{"formula": "monoclinic Li₃CuV₄O₁₂(1 1 1) slab", "sg": "C2", "xc": "DFT (r2SCAN)", "surface energy per unit area [J/m^2]": 0.40}
{"formula": "rhombohedral NaSrBr₃", "sg": "R3̄", "xc": "DFT (r2SCAN)", "G [GPa]": 7, "elastic modulus (E) [GPa]": 19}
{"formula": "V6NiGa", "sg": "Pm-3", "case": "(321) surface", "xc": "DFT (r2SCAN)", "surface energy per unit area [J/m^2]": 2.52}
{"formula": "Mn6Fe7", "sg": "R-3m", "xc": "DFT (r2SCAN)", "V/N [Å³ per atom]": 12.8}
{"formula": "orthorhombic SrYScTe₄", "sg": "Pnma", "xc": "hybrid DFT (HSE06)", "computed direct band gap [eV]": 1.23}
{"formula": "orthorhombic SbO₂(OH)", "sg": "Fdd2", "xc": "DFT (r2SCAN)", "G [GPa]": 64, "elastic modulus (E) [GPa]": 158}
{"formula": "orthorhombic Li₄B₂O₅", "sg": "Pca2₁", "xc": "r²SCAN+rVV10", "V/N [Å³ per atom]": 10.6}
{"formula": "CuMn2(PO4)2", "sg": "P-1", "xc": "r²SCAN+U", "mass per unit volume [g/cm^3]": 3.93, "energy relative to competing phases [meV atom⁻¹]": -17}
{"formula": "Na₆MgCl₈ Suzuki phase", "case": "ion: Na, by: vacancy, directions: 1", "xc": "a learned potential (on structures that it relaxed and DFT didn't)", "ML-potential V_Na hopping barrier E_mig for the easiest percolating pathway [eV]": 0.42}
{"formula": "orthorhombic MoCoB", "sg": "Pnma", "xc": "DFT-PBEsol", "bulk modulus [GPa]": 333}
{"formula": "rhombohedral magnesium hexafluorostannate", "sg": "R3̄", "xc": "hybrid DFT (HSE06)", "computed direct band gap [eV]": 7.80, "computed Eg^SOC [eV]": 7.79}
{"formula": "rhombohedral RhGeO₂", "sg": "R3̄m", "xc": "DFT (r2SCAN)", "formation energy per atom [eV per atom]": -0.74}
{"formula": "InSiS3", "sg": "P1", "xc": "DFT (r2SCAN)", "remark": "the crystal is unstable", "energy to release solid elemental sulfur [eV per S atom]": 1.07}
{"formula": "monoclinic Fe₃CoGa", "sg": "Cm", "xc": "DFT (r2SCAN)", "bulk modulus [GPa]": 165}
{"formula": "Ir4ZnAl3", "sg": "Pmmm", "xc": "a learned potential, at 300 K with vibrations, on a structure that the potential relaxed and DFT didn't", "MLIP atomic volume at 300 K with phonon contributions [Å³ per atom]": 13.40}
{"formula": "perovskite samarium nickelate", "sg": "Pnma", "xc": "r²SCAN+DMFT at 600 K", "remark": "4f levels left out", "magnetic-ion contribution to the states at the poorer edge of that gap [%]": 0.00}